First-principles data

Cu₂Cd₂O₅ [No. 33] / PET-MAD, harmonic, on a structure that the potential relaxed and DFT didn't / frequency of the softest zone-centre optic mode with a machine-learning interatomic potential (negative when imaginary): 39 cm⁻¹ / ML-potential frequency of the top Gamma-point phonon excluding the LO shift: 665 cm⁻¹ / phonon ω_min over cell-doubling q (ML potential, < 0 if imaginary): 24 cm⁻¹ / MLIP minimum phonon frequency ω_min (negative if imaginary, otherwise 0): 0 cm⁻¹ / highest phonon wavenumber calculated with a machine-learning force field: 665 cm⁻¹ / average phonon frequency from a machine-learning interatomic potential: 330 cm⁻¹
Cu₃Si₂O₇ [No. 164] / r2SCAN+U / largest site-resolved magnetic moment: 0.67 Bohr magnetons / spontaneous magnetization: 0.00 T / energy of the lowest non-ferromagnetic order relative to the ferromagnetic state: -5.1 meV per magnetic atom
RuTe [Cm] / the learned potential PET-MAD, at its own relaxed structure and not DFT's / equilibrium volume predicted by a machine-learned interatomic potential: 20.69 Å3/atom / formation energy from a machine learning potential at its own optimized geometries: -0.114 eV per atom / ML-potential decomposition energy (negative if stable, all structures relaxed with the same potential): 182 meV/atom
VCuSi [No. 15] / r²SCAN (remark: the magnetic order is undecided) / largest site-resolved magnetic moment: 0.76 Bohr magnetons / spontaneous magnetization: 0.05 T / absolute DOS spin polarization at E_F: 13 % / energy of the lowest non-ferromagnetic order relative to the ferromagnetic state: 0.0 meV per magnetic atom
Zn₃WO₆ [No. 1] / r²SCAN / volume per atom: 11.7 Å3/atom
Ca₅CAs₂ [No. 26] / r2SCAN+rVV10 / net spin moment: 0.00 Bohr magnetons per atom
Zn2Nb2Se5 [P3] / r2SCAN+rVV10 / enthalpy of formation: -0.86 eV per atom
VFeSn [No. 8] / r²SCAN / enthalpy of formation: 0.16 eV per atom